- NbAl3 in I4/mmm, V solute, rich limits from the elemental reference phases or the onset of spontaneous vacancy formation, neglecting secondary compound phases: RPBE on r2SCAN geometries (remark: the same calculation in r2SCAN missed its lab check; this route is in doubt) activation energy for Al-vacancy-mediated diffusion at equilibrium under Nb-rich conditions, referenced to the most stable site 2.43 eV, equilibrium activation energy Q for diffusion via Al vacancies in the Al-rich limit, measured from its lowest-energy site 5.22 eV
- RuAl in Pm-3m, Ir solute, rich limits from the elemental reference phases or the onset of spontaneous vacancy formation, neglecting secondary compound phases: PBEsol on r2SCAN geometries (remark: the same calculation in r2SCAN missed its lab check; this route is in doubt) activation energy for Al-vacancy-mediated diffusion at equilibrium under Ru-rich conditions, referenced to the most stable site 7.31 eV, equilibrium activation energy Q for diffusion via Al vacancies in the Al-rich limit, measured from its lowest-energy site 11.07 eV
- NiAl in Pm-3m, dissolved Y, rich limits set by the pure elements or spontaneous vacancies, ignoring other compounds: r²SCAN (remark: this method missed its lab check) activation energy for Al-vacancy-mediated diffusion at equilibrium under Ni-rich conditions, referenced to the most stable site 2.58 eV, equilibrium activation energy Q for diffusion via Al vacancies in the Al-rich limit, measured from its lowest-energy site 3.64 eV